{"compound": "orthorhombic ordered LaMg₃Si₀.₅Ge₀.₅", "space_group": "#38", "method": "SG4", "remark": "doubtful: it includes the strain energy of another functional's geometry", "enthalpy of formation [eV atom⁻¹]": -0.33}
{"compound": "orthorhombic ordered In₀.₅Al₀.₅P₀.₂₅As₀.₇₅", "space_group": "#65", "method": "PET-MAD-S 1.6 (machine-learned potential)", "enthalpy of formation [eV atom⁻¹]": -0.15}
{"compound": "tetragonal ZrNH", "space_group": "#93", "method": "r2SCAN", "enthalpy of formation [eV atom⁻¹]": -1.09}
{"compound": "trigonal ordered ReSe₁.₅Te₀.₅", "space_group": "#156", "method": "PET-OMat-S (machine-learned potential)", "remark": "doubtful: it includes the strain energy of another functional's geometry", "enthalpy of formation [eV atom⁻¹]": -0.03}
{"compound": "tetragonal Ca₃HfSnO₇", "space_group": "#107", "method": "MS-PBEl", "remark": "doubtful: it includes the strain energy of another functional's geometry", "enthalpy of formation [eV atom⁻¹]": -2.69}
{"compound": "orthorhombic Ta₃NbRu₃Co", "space_group": "#38", "method": "r2SCAN", "enthalpy of formation [eV atom⁻¹]": -0.25}
{"compound": "monoclinic Hf₂WS₂Se₄", "space_group": "#8", "method": "r2SCAN+D3(BJ)", "remark": "doubtful: it includes the strain energy of another functional's geometry", "enthalpy of formation [eV atom⁻¹]": -1.19}
{"compound": "rhombohedral PtNi₂Si₄", "space_group": "#166", "method": "HSE06", "enthalpy of formation [eV atom⁻¹]": -0.52}
{"compound": "cubic MoIr", "space_group": "#221", "method": "PBEsol", "enthalpy of formation [eV atom⁻¹]": 0.34}
{"compound": "VPt7", "space_group": "Fm-3m", "method": "r2SCAN", "enthalpy of formation [eV atom⁻¹]": -0.25}
{"compound": "rhombohedral TiBi₂ScO₆", "space_group": "#146", "method": "HSE06", "enthalpy of formation [eV atom⁻¹]": -2.17}
{"compound": "trigonal ordered Mo₀.₅W₀.₅SiC₂", "space_group": "#156", "method": "r2SCAN-L", "enthalpy of formation [eV atom⁻¹]": 0.14}